Calculated properties

The reaction O-H* + SiMe3(OMe) + MeNH2 → O-SiMe3* + MeOH + MeNH2 (first ligand exchange) on α-cristobalite SiO2(101) surface with a single-silanol density of 4.9 nm⁻² (periodic surface cell, 1.63 nm²) was studied in rev-vdW-DF2//r²SCAN+rVV10 (remark: not checked against measurements), where its coadsorption energy of the two molecules prior to reaction (negative when bound) equals -1.61 eV, its energy of the separated products relative to the separated reactants equals -0.19 eV, its reaction energy from separated reactants to separated products, best site found equals -0.42 eV, its reaction energy excluding product desorption (separated reactants to adsorbed products) equals -1.42 eV and its total desorption energy of the two gaseous products equals 1.23 eV.